Calculated properties

* RbIF6 (R-3, no. 148), lattice parameters set to CsIF6 values: DD-RSH-CAM computed band gap 8.05 eV
* ScZrRu2 (P4/mmm, no. 123): PBEsol+DMFT largest lasting moment of a d shell in the paramagnet 0.067 μB, largest instantaneous moment of a d shell 1.448 μB, mass enhancement of the quasiparticles 1.068
* KBiTi2O6 (P4mm, no. 99): DFT-LDA (remark: doubtful: it includes the strain energy of another functional's geometry) formation energy -2.75 eV/atom
* Sn3As2P (C2/m, no. 12): SCAN+rVV10 (remark: doubtful: the gap is so narrow that the bands may be inverted) hole mass (harmonic mean over directions) 0.140 m_e
* WRu2Ge (P4/mmm, no. 123): WC formation energy -0.09 eV/atom
* Cu2Sc2SeSTe2 (C2, no. 5), lattice parameters set to Cu2Ga2SeSTe2 values: HISS computed smallest direct gap 2.024 eV
* NaYIn2I6 (R3, no. 146): r²SCAN+rVV10 formation energy -1.36 eV/atom
* Rb4KH5 (R-3m): DFT-LDA (remark: doubtful: it includes the strain energy of another functional's geometry) formation energy -0.28 eV/atom
* Na2YKI5Br (P1): GGA-PBEsol (remark: doubtful) hole mass (harmonic mean over directions) 1.465 m_e
* Na3La3S3Te2Se (Cm): r²SCAN+SOC volume 29.0 Å³/atom
* ReAlSn (I4mm, no. 107): GGA-PBEsol lowest optical phonon at the zone centre (negative if imaginary) 153.1 cm⁻¹
* cubic Tl2SiF6 (Fm-3m, no. 225): r²SCAN computed band gap 5.37 eV
* CN (Pnnm, no. 58): RPA@r²SCAN formation energy 0.45 eV/atom
* Ti2AgCu (P4mm, no. 99): HSE density of states within about 0.2 eV of the Fermi level 0.447 states/eV per atom, mean Fermi velocity 4.515 10⁵ m/s
* InGaF6 (R-3): PET-OMAD-S (machine-learned potential) bulk modulus 24 GPa
* Zr2N2Te (P6_3/mmc, no. 194), under an applied pressure of 5 GPa: HSE volume 16.0 Å³/atom
* La2NiO2 (I4/mmm): HSE12 lowest optical phonon at the zone centre (negative if imaginary) 77.84 cm⁻¹
* RuCo2Ni2 (C2/m, no. 12): r²SCAN volume 11.4 Å³/atom
* Sr2LaTaO6 (R-3): MACE-MPA-0 (machine-learned potential) shear modulus (Hill average) 51.85 GPa, Young's modulus (Hill average) 135.7 GPa, elastic constant C11 211.4 GPa, elastic constant C12 99.02 GPa, elastic constant C13 67.05 GPa, elastic constant C33 185.4 GPa
* NaIn3P2Se2 (P-4m2, no. 115): HSEsol computed band gap 1.48 eV
* TaRhNi4 (F-43m, no. 216), biaxial ε_∥ = +1.5%, (001) plane: r²SCAN volume 12.1 Å³/atom
* GaAl4P4Sb (R3m, no. 160): r²SCAN lowest optical phonon at the zone centre (negative if imaginary) 49.59 cm⁻¹
* BaRh2Si (R-3m, no. 166): GGA-PBEsol volume 20.6 Å³/atom
* ScNiF6 (R-3, no. 148), under an applied pressure of 3 GPa: r²SCAN largest spin moment on one atom 2.250 μB
* CoCuAl2 (Imm2, no. 44): PBEsol+SOC density of states within about 0.2 eV of the Fermi level 0.357 states/eV per atom
* Ga5Al3P5As3 (P3m1, no. 156): GFN1-xTB (tight binding) volume 22.4 Å³/atom
* SrCa2Ag (P4mm, no. 99): PET-OMat-S (machine-learned potential) bulk modulus 19 GPa
* C49 HfGe2, biaxial ε_∥ = -0.75%, (001) plane: PET-MAD-S 1.6 (machine-learned potential) energy relative to the unstrained cell 1.162 meV/atom, mean in-plane stress, positive in tension -1.383 GPa
* NbCu (P6_3/mmc, no. 194): PET-MAD-S 1.6 (machine-learned potential) (remark: doubtful: it relaxed to a cell whose proportions differ from the given one's by over 8%) bulk modulus 144 GPa
* K2AgRhF6 (Fm-3m, no. 225): OFR2 volume 15.5 Å³/atom
* Ta2Zr2Ru (I4/mmm, no. 139): HSE density of states within about 0.2 eV of the Fermi level 0.750 states/eV per atom
* CaScAu2Ga2 (P-3m1, no. 164), under an applied pressure of 2 GPa: PET-OMAD-S (machine-learned potential) lowest optical phonon at the zone centre (negative if imaginary) 66.75 cm⁻¹